Computed values

r2SCANh gives Sr₁₆Ti₆IrNbO₃₂ [P1̄] a net moment of 0.00 μB/atom.